First-principles data

## La6LuScO2 (Fm-3m), -0.5% biaxial strain in the (001) plane
HSE06 hybrid DFT results
calculated band-gap energy: 0.00 eV

## BaCa (Fd-3m)
HISS+SOC results
calculated band-gap energy: 0.00 eV

## magnesium carbodiimide (R-3m), at 12 gigapascals
r2SCAN meta-GGA results
calculated band-gap energy: 4.02 eV

## cubic caesium potassium antimonide
HSE06 hybrid DFT results
calculated band-gap energy: 1.60 eV
observed: band gap 1.0 eV

## Mg$_{3}$NAs (Pm-3m), with the lattice vectors of Mg$_{3}$NSb
HSE06 hybrid DFT results
calculated band-gap energy: 1.65 eV

## Ta$_{2}$NbRu$_{6}$Pt$_{3}$ (C2/m)
HSE06 hybrid DFT results
calculated band-gap energy: 0.00 eV

## CsRbInGaO$_{4}$ (I-4), at 9 gigapascals
HSE06 hybrid DFT results
calculated band-gap energy: 4.25 eV

## Ga$_{2}$Sb$_{2}$Te$_{5}$Se (Cm)
B3PW91 results
calculated band-gap energy: 1.44 eV

## Ba$_{2}$MgCdAu$_{4}$Zn$_{4}$ (C2/m)
r2SCAN meta-GGA results
calculated band-gap energy: 0.00 eV

## Hg$_{4}$SSe$_{2}$Te (Pmm2)
TASK results
calculated band-gap energy: 0.00 eV

## AlGa$_{3}$Te$_{6}$ (P1)
evGW0@r²SCAN results
calculated band-gap energy: 1.21 eV

## Mg$_{3}$Zn$_{2}$O$_{5}$ (I4/mmm), at 12 gigapascals
GW (G₀W₀@PBEsol) results
calculated band-gap energy: 4.55 eV